MnSiSb2 in P3m1, (11-20) surface, 4.0 Å film / LDA / magnetic moment 1.23 μB per atom
Mn-Fe-Ni compound MnFeNi2 in I-4m2, (1 0 0) facet, 5.2 Å slab / LDA (remark: not the ground state; doubtful) / magnetic moment 1.22 μB per atom
Ni-Pt-Mn compound NiPtMn2 in I4/mmm / WC (remark: not the ground state) / magnetic moment 2.18 μB per atom
molybdenum iron boride (MoFe2B4), (001)-oriented film, with a thickness of about 12 Å / PBE / magnetic moment 0.32 μB per atom